First-principles data

We ran binary-encounter-Bethe (BEB) theory on G0W0 levels//ωB97X-D3(BJ) on gaseous Ta(NtBu)F3 (name: (tert-butylimido)trifluorotantalum) (remark: not checked against measurements) and found that its total electron ionization cross section at 12 eV is 0.416 Å², its total electron ionization cross section at 15 eV is 1.74 Å², its total electron ionization cross section at 20 eV is 6.00 Å², its total electron ionization cross section at 30 eV is 12.7 Å², its total electron ionization cross section at 50 eV is 18.7 Å² and its total electron ionization cross section at 70 eV is 20.5 Å².

We ran binary-encounter-Bethe (BEB) theory on G0W0 levels//ωB97X-D3(BJ) on gaseous MnOBr (name: bromooxomanganese) (remark: not checked against measurements; spin-contaminated) and found that its total electron ionization cross section at 12 eV is 0.362 Å², its total electron ionization cross section at 15 eV is 1.69 Å², its total electron ionization cross section at 20 eV is 3.82 Å², its total electron ionization cross section at 30 eV is 6.50 Å², its total electron ionization cross section at 50 eV is 8.65 Å² and its total electron ionization cross section at 70 eV is 9.14 Å².

We ran binary-encounter-Bethe (BEB) theory on G0W0 levels//ωB97X-D3(BJ) on gaseous Co(OAc)2 (name: bis(acetato)cobalt) (remark: not checked against measurements) and found that its total electron ionization cross section at 12 eV is 0.245 Å², its total electron ionization cross section at 15 eV is 1.46 Å², its total electron ionization cross section at 20 eV is 4.82 Å², its total electron ionization cross section at 30 eV is 10.4 Å², its total electron ionization cross section at 50 eV is 16.0 Å² and its total electron ionization cross section at 70 eV is 17.9 Å².

When gaseous HfCl3(OCH2CF3) (name: trichloro(2,2,2-trifluoroethoxo)hafnium) is calculated with binary-encounter-Bethe (BEB) theory on Hartree-Fock orbitals with an ωB97M-V threshold (remark: not checked against measurements), the total electron ionization cross section at 12 eV is 0.0637 Å² and the total electron ionization cross section at 15 eV is 1.34 Å².

We ran binary-encounter-Bethe (BEB) theory on G0W0 levels//ωB97X-D3(BJ) on gaseous GaH2Me (name: dihydrido(methyl)gallium) (remark: not checked against measurements) and found that its total electron ionization cross section at 12 eV is 0.294 Å², its total electron ionization cross section at 15 eV is 1.10 Å², its total electron ionization cross section at 20 eV is 2.90 Å², its total electron ionization cross section at 30 eV is 5.22 Å², its total electron ionization cross section at 50 eV is 7.01 Å² and its total electron ionization cross section at 70 eV is 7.34 Å².

When gaseous Ni(O2CH)2 (name: bis(formato)nickel) is calculated with binary-encounter-Bethe (BEB) theory on Hartree-Fock orbitals with an ωB97M-V threshold (remark: not checked against measurements; a ground state's spin is unsure), the total electron ionization cross section at 12 eV is 0.0156 Å², the total electron ionization cross section at 15 eV is 0.487 Å² and the total electron ionization cross section at 20 eV is 2.05 Å².

We ran binary-encounter-Bethe (BEB) theory on G0W0 levels//ωB97X-D3(BJ) on gaseous CuF (name: copper monofluoride) (remark: not checked against measurements) and found that its total electron ionization cross section at 12 eV is 0.162 Å², its total electron ionization cross section at 15 eV is 0.720 Å², its total electron ionization cross section at 20 eV is 1.68 Å², its total electron ionization cross section at 30 eV is 3.01 Å², its total electron ionization cross section at 50 eV is 4.41 Å² and its total electron ionization cross section at 70 eV is 5.03 Å².

When gaseous CrO2(OEt)2 (name: diethoxodioxochromium) is calculated with binary-encounter-Bethe (BEB) theory on G0W0 levels//ωB97X-D3(BJ) (remark: not checked against measurements), the total electron ionization cross section at 12 eV is 0.237 Å², the total electron ionization cross section at 15 eV is 1.77 Å², the total electron ionization cross section at 20 eV is 6.02 Å², the total electron ionization cross section at 30 eV is 12.6 Å², the total electron ionization cross section at 50 eV is 18.9 Å² and the total electron ionization cross section at 70 eV is 20.8 Å².

When gaseous NbCl4(OiPr) (name: tetrachloro(isopropoxo)niobium) is calculated with binary-encounter-Bethe (BEB) theory on Hartree-Fock orbitals with an ωB97M-V threshold (remark: not checked against measurements), the total electron ionization cross section at 12 eV is 0.199 Å², the total electron ionization cross section at 15 eV is 1.92 Å², the total electron ionization cross section at 20 eV is 7.52 Å², the total electron ionization cross section at 30 eV is 15.5 Å², the total electron ionization cross section at 50 eV is 22.4 Å² and the total electron ionization cross section at 70 eV is 24.1 Å².

We ran binary-encounter-Bethe (BEB) theory on Hartree-Fock orbitals with an ωB97M-V threshold on gaseous ZrCl3(OMe) (name: trichloro(methoxo)zirconium) (remark: not checked against measurements) and found that its total electron ionization cross section at 12 eV is 0.128 Å² and its total electron ionization cross section at 15 eV is 1.68 Å².

We ran binary-encounter-Bethe (BEB) theory on Hartree-Fock orbitals with an ωB97M-V threshold on gaseous CrO2Me2 (name: dimethyldioxochromium) (remark: not checked against measurements; its ionization threshold is unsure) and found that its total electron ionization cross section at 12 eV is 0.0613 Å² and its total electron ionization cross section at 15 eV is 0.620 Å².

We ran binary-encounter-Bethe (BEB) theory on G0W0 levels//ωB97X-D3(BJ) on gaseous RhFCl (name: chlorofluororhodium) (remark: not checked against measurements) and found that its total electron ionization cross section at 12 eV is 0.174 Å², its total electron ionization cross section at 15 eV is 1.26 Å², its total electron ionization cross section at 20 eV is 3.44 Å², its total electron ionization cross section at 30 eV is 6.44 Å², its total electron ionization cross section at 50 eV is 9.04 Å² and its total electron ionization cross section at 70 eV is 9.79 Å².

When gaseous Ga(SiCl3)Cl2 (name: dichloro(trichlorosilyl)gallium) is calculated with binary-encounter-Bethe (BEB) theory on G0W0 levels//ωB97X-D3(BJ) (remark: not checked against measurements), the total electron ionization cross section at 12 eV is 0.160 Å², the total electron ionization cross section at 15 eV is 2.65 Å², the total electron ionization cross section at 20 eV is 8.11 Å², the total electron ionization cross section at 30 eV is 15.2 Å², the total electron ionization cross section at 50 eV is 20.8 Å² and the total electron ionization cross section at 70 eV is 21.7 Å².

We ran binary-encounter-Bethe (BEB) theory on G0W0 levels//ωB97X-D3(BJ) on gaseous (SiMe2OMe)2O (name: 1,3-dimethoxytetramethyldisiloxane) (remark: not checked against measurements) and found that its total electron ionization cross section at 12 eV is 0.534 Å², its total electron ionization cross section at 15 eV is 2.97 Å², its total electron ionization cross section at 20 eV is 9.65 Å², its total electron ionization cross section at 30 eV is 19.5 Å², its total electron ionization cross section at 50 eV is 27.8 Å² and its total electron ionization cross section at 70 eV is 29.7 Å².

We ran binary-encounter-Bethe (BEB) theory on G0W0 levels//ωB97X-D3(BJ) on gaseous GeH3(OiPr) (name: isopropoxygermane) (remark: not checked against measurements) and found that its total electron ionization cross section at 12 eV is 0.255 Å², its total electron ionization cross section at 15 eV is 1.70 Å², its total electron ionization cross section at 20 eV is 5.14 Å², its total electron ionization cross section at 30 eV is 10.2 Å², its total electron ionization cross section at 50 eV is 14.2 Å² and its total electron ionization cross section at 70 eV is 15.0 Å².

We ran binary-encounter-Bethe (BEB) theory on Hartree-Fock orbitals with an ωB97M-V threshold on gaseous GaCl3(py) (name: trichloro(pyridine)gallium) (remark: not checked against measurements) and found that its total electron ionization cross section at 12 eV is 0.348 Å².

We ran binary-encounter-Bethe (BEB) theory on Hartree-Fock orbitals with an ωB97M-V threshold on gaseous NiCl2(C2H4) (name: dichloro(ethylene)nickel) (remark: not checked against measurements) and found that its total electron ionization cross section at 12 eV is 0.179 Å².

When gaseous nPrOH (name: 1-propanol) is calculated with binary-encounter-Bethe (BEB) theory on G0W0 levels//ωB97X-D3(BJ) (remark: not checked against measurements), the total electron ionization cross section at 12 eV is 0.0895 Å², the total electron ionization cross section at 15 eV is 0.983 Å², the total electron ionization cross section at 20 eV is 3.26 Å², the total electron ionization cross section at 30 eV is 6.85 Å², the total electron ionization cross section at 50 eV is 9.96 Å² and the total electron ionization cross section at 70 eV is 10.7 Å².

We ran binary-encounter-Bethe (BEB) theory on G0W0 levels//ωB97X-D3(BJ) on gaseous RuOCl3 (name: trichlorooxoruthenium) (remark: not checked against measurements) and found that its total electron ionization cross section at 12 eV is 0.266 Å², its total electron ionization cross section at 15 eV is 2.04 Å², its total electron ionization cross section at 20 eV is 5.87 Å², its total electron ionization cross section at 30 eV is 11.0 Å², its total electron ionization cross section at 50 eV is 15.3 Å² and its total electron ionization cross section at 70 eV is 16.2 Å².

When gaseous SiF3(SMe) (name: trifluoro(methanethiolato)silane) is calculated with binary-encounter-Bethe (BEB) theory on G0W0 levels//ωB97X-D3(BJ) (remark: not checked against measurements), the total electron ionization cross section at 12 eV is 0.240 Å², the total electron ionization cross section at 15 eV is 0.959 Å², the total electron ionization cross section at 20 eV is 2.97 Å², the total electron ionization cross section at 30 eV is 6.80 Å², the total electron ionization cross section at 50 eV is 10.4 Å² and the total electron ionization cross section at 70 eV is 11.6 Å².

We ran binary-encounter-Bethe (BEB) theory on G0W0 levels//ωB97X-D3(BJ) on gaseous HCOOH (name: formic acid) (remark: not checked against measurements) and found that its total electron ionization cross section at 12 eV is 0.0199 Å², its total electron ionization cross section at 15 eV is 0.312 Å², its total electron ionization cross section at 20 eV is 1.20 Å², its total electron ionization cross section at 30 eV is 2.89 Å², its total electron ionization cross section at 50 eV is 4.63 Å² and its total electron ionization cross section at 70 eV is 5.25 Å².

When gaseous SiOCl(OH) (name: chloro(hydroxo)oxosilicon) is calculated with binary-encounter-Bethe (BEB) theory on G0W0 levels//ωB97X-D3(BJ) (remark: not checked against measurements), the total electron ionization cross section at 12 eV is 0.0621 Å², the total electron ionization cross section at 15 eV is 0.782 Å², the total electron ionization cross section at 20 eV is 2.74 Å², the total electron ionization cross section at 30 eV is 5.69 Å², the total electron ionization cross section at 50 eV is 8.39 Å² and the total electron ionization cross section at 70 eV is 9.14 Å².

We ran binary-encounter-Bethe (BEB) theory on G0W0 levels//ωB97X-D3(BJ) on gaseous BiF4 (name: bismuth tetrafluoride) (remark: not checked against measurements) and found that its total electron ionization cross section at 12 eV is 0.00852 Å², its total electron ionization cross section at 15 eV is 0.0906 Å², its total electron ionization cross section at 20 eV is 1.45 Å², its total electron ionization cross section at 30 eV is 4.07 Å², its total electron ionization cross section at 50 eV is 6.85 Å² and its total electron ionization cross section at 70 eV is 7.98 Å².

We ran binary-encounter-Bethe (BEB) theory on G0W0 levels//ωB97X-D3(BJ) on gaseous AlMe2(NSi2H6) (name: (disilylamido)dimethylaluminium) (remark: not checked against measurements) and found that its total electron ionization cross section at 12 eV is 0.560 Å², its total electron ionization cross section at 15 eV is 3.07 Å², its total electron ionization cross section at 20 eV is 8.29 Å², its total electron ionization cross section at 30 eV is 15.2 Å², its total electron ionization cross section at 50 eV is 19.9 Å² and its total electron ionization cross section at 70 eV is 20.4 Å².

We ran binary-encounter-Bethe (BEB) theory on G0W0 levels//ωB97X-D3(BJ) on gaseous MoO2EtCl (name: chloro(ethyl)dioxomolybdenum) (remark: not checked against measurements) and found that its total electron ionization cross section at 12 eV is 0.132 Å², its total electron ionization cross section at 15 eV is 1.54 Å², its total electron ionization cross section at 20 eV is 5.22 Å², its total electron ionization cross section at 30 eV is 10.5 Å², its total electron ionization cross section at 50 eV is 15.1 Å² and its total electron ionization cross section at 70 eV is 16.3 Å².

We ran binary-encounter-Bethe (BEB) theory on G0W0 levels//ωB97X-D3(BJ) on gaseous TaCl5(thf) (name: pentachloro(tetrahydrofuran)tantalum) (remark: not checked against measurements) and found that its total electron ionization cross section at 12 eV is 0.774 Å², its total electron ionization cross section at 15 eV is 4.85 Å², its total electron ionization cross section at 20 eV is 12.9 Å², its total electron ionization cross section at 30 eV is 23.9 Å², its total electron ionization cross section at 50 eV is 32.6 Å² and its total electron ionization cross section at 70 eV is 34.2 Å².

We ran binary-encounter-Bethe (BEB) theory on G0W0 levels//ωB97X-D3(BJ) on gaseous SnEtCl3 (name: trichloro(ethyl)tin) (remark: not checked against measurements) and found that its total electron ionization cross section at 12 eV is 0.149 Å², its total electron ionization cross section at 15 eV is 2.50 Å², its total electron ionization cross section at 20 eV is 7.31 Å², its total electron ionization cross section at 30 eV is 13.8 Å², its total electron ionization cross section at 50 eV is 18.7 Å² and its total electron ionization cross section at 70 eV is 19.5 Å².

When gaseous LaFCl2 (name: dichlorofluorolanthanum) is calculated with binary-encounter-Bethe (BEB) theory on G0W0 levels//ωB97X-D3(BJ) (remark: not checked against measurements), the total electron ionization cross section at 12 eV is 0.269 Å², the total electron ionization cross section at 15 eV is 2.29 Å², the total electron ionization cross section at 20 eV is 5.43 Å², the total electron ionization cross section at 30 eV is 9.38 Å², the total electron ionization cross section at 50 eV is 12.7 Å² and the total electron ionization cross section at 70 eV is 13.4 Å².

We ran binary-encounter-Bethe (BEB) theory on G0W0 levels//ωB97X-D3(BJ) on gaseous triazole (name: 1,2,4-triazole) (remark: not checked against measurements) and found that its total electron ionization cross section at 12 eV is 0.339 Å², its total electron ionization cross section at 15 eV is 1.30 Å², its total electron ionization cross section at 20 eV is 3.17 Å², its total electron ionization cross section at 30 eV is 6.23 Å², its total electron ionization cross section at 50 eV is 9.07 Å² and its total electron ionization cross section at 70 eV is 9.87 Å².

We ran binary-encounter-Bethe (BEB) theory on G0W0 levels//ωB97X-D3(BJ) on gaseous NHMe (name: methylaminyl radical) (remark: not checked against measurements) and found that its total electron ionization cross section at 12 eV is 0.126 Å², its total electron ionization cross section at 15 eV is 0.535 Å², its total electron ionization cross section at 20 eV is 1.67 Å², its total electron ionization cross section at 30 eV is 3.45 Å², its total electron ionization cross section at 50 eV is 5.02 Å² and its total electron ionization cross section at 70 eV is 5.41 Å².

When gaseous SnMe2Cl2 (name: dichlorodimethyltin) is calculated with binary-encounter-Bethe (BEB) theory on G0W0 levels//ωB97X-D3(BJ) (remark: not checked against measurements), the total electron ionization cross section at 12 eV is 0.328 Å², the total electron ionization cross section at 15 eV is 2.40 Å², the total electron ionization cross section at 20 eV is 6.69 Å², the total electron ionization cross section at 30 eV is 12.3 Å², the total electron ionization cross section at 50 eV is 16.5 Å² and the total electron ionization cross section at 70 eV is 17.0 Å².

We ran binary-encounter-Bethe (BEB) theory on G0W0 levels//ωB97X-D3(BJ) on gaseous Si(CH2tBu)F3 (name: trifluoro(neopentyl)silane) (remark: not checked against measurements) and found that its total electron ionization cross section at 12 eV is 0.0301 Å², its total electron ionization cross section at 15 eV is 1.14 Å², its total electron ionization cross section at 20 eV is 4.82 Å², its total electron ionization cross section at 30 eV is 11.3 Å², its total electron ionization cross section at 50 eV is 17.2 Å² and its total electron ionization cross section at 70 eV is 19.0 Å².